Computed values

MoF6 adsorbed on W(110) with a (2×1) overlayer of 0.5 ML O in threefold hollow sites (cell footprint 1.13 nm², gas pressure set to 10 Pa) was studied in transition-state theory on r2SCAN+rVV10 (remark: not checked against measurements; includes a rearrangement of the surface), where its log10(θ) at adsorption-desorption equilibrium for the intact molecule, 250 °C, reactions ignored equals 0.0.
Within transition-state theory on ωB97M-V//r2SCAN+rVV10, tricarbonyl(trimethylenemethane)ruthenium adsorbed on a full inhibitor layer of ethanol (bound by EtOH + OH* → C2H5O* + H2O; 5.9 per nm²), less one molecule per cell, on a-HfO2 (6.7 OH/nm²) (cell footprint 1.19 nm², gas pressure set to 10 Pa) (remark: not checked against measurements; one patch of a glass that a learned potential made; with estimated vibrations) is found to have a log10(θ) at adsorption-desorption equilibrium for the intact molecule, 250 °C, reactions ignored of -7.2.
Tricarbonyl(1,3-cyclohexadiene)ruthenium adsorbed on a full inhibitor layer of butylphosphonic acid (bound by BuPO3H2 + OH* → PC4H10O3* + H2O; 3.4 per nm²) on a-SiO2 (4.1 OH/nm²) (cell footprint 1.45 nm², gas pressure set to 10 Pa) was studied in transition-state theory on optB88-vdW//r2SCAN+rVV10 (remark: not checked against measurements; one patch of a glass that a learned potential made; the slab has a lower form; with estimated vibrations), where its log10(θ) at adsorption-desorption equilibrium for the intact molecule, 250 °C, reactions ignored equals -6.5.
(2,4-dimethylpentadienyl)(ethylcyclopentadienyl)ruthenium adsorbed on a full inhibitor layer of trimethoxy(propyl)silane (bound by Si(nPr)(OMe)3 → SiC6H15O3* + ½ H2; 1.9 per nm²), less one molecule per cell, on bare ruthenium(0001) (cell footprint 1.57 nm², gas pressure set to 10 Pa) was studied in transition-state theory on r2SCAN+rVV10 (remark: not checked against measurements; with estimated vibrations), where its log10(θ) at adsorption-desorption equilibrium for the intact molecule, 250 °C, reactions ignored equals -0.7.
Pyridine adsorbed on β-Si3N4(0001) with 6.0 OH and 6.0 NH per nm² (1.50 nm² cell, gas at 10 Pa) was studied in transition-state theory on optB88-vdW//r2SCAN+rVV10 (remark: not checked against measurements; the slab has a lower form), where its log10(θ) at adsorption-desorption equilibrium for the intact molecule, 250 °C, reactions ignored equals -4.3.
Within transition-state theory on r2SCAN+rVV10, MoO2Cl2 adsorbed on a full inhibitor layer of benzaldehyde (bound by benzaldehyde → C7H5O* + ½ H2; 2.0 per nm²), less one molecule per cell, on bare molybdenum(110) (cell footprint 1.54 nm², gas pressure set to 10 Pa) (remark: not checked against measurements; with estimated vibrations) is found to have a log10(θ) at adsorption-desorption equilibrium for the intact molecule, 400 °C, reactions ignored of 0.0.
H2 adsorbed on amorphous Al2O3 with 7.2 OH per nm², carrying the product of O-H* + MoOCl4 → O-MoOCl3* + HCl (1.11 nm² cell, gas at 10 Pa) was studied in transition-state theory on r2SCAN+rVV10 (remark: not checked against measurements; one patch of a glass that a learned potential made; the slab has a lower form), where its log10(θ) at adsorption-desorption equilibrium for the intact molecule, 250 °C, reactions ignored equals -8.1.
Trichloro(cyclopentadienyl)hafnium adsorbed on pristine (100) surface of TiN (cell footprint 1.16 nm², gas pressure set to 10 Pa) was studied in transition-state theory on rev-vdW-DF2//r2SCAN+rVV10 (remark: not checked against measurements), where its log10(θ) at adsorption-desorption equilibrium for the intact molecule, 250 °C, reactions ignored equals 0.0.
Within transition-state theory on optB88-vdW//r2SCAN+rVV10, MoCl5 adsorbed on bare copper(111) (cell footprint 0.88 nm², gas pressure set to 10 Pa) (remark: not checked against measurements) is found to have a log10(θ) at adsorption-desorption equilibrium for the intact molecule, 250 °C, reactions ignored of 0.0.